Computed values

r²SCAN+rVV10 run on Co adatom on Mo(211) (remark: functionals disagree on its spin; the slab's magnetism may be an artefact) finished: nearest-neighbor Mo distance at the lowest-energy site = 2.39 angstrom, height above the topmost atom of the clean surface at the most stable adsorption site = 1.11 angstrom, Bader charge in the most favourable adsorption site = -0.27 e, adatom local spin magnetic moment, magnitude, by Hirshfeld analysis at the energetically most favorable site = 1.96 μB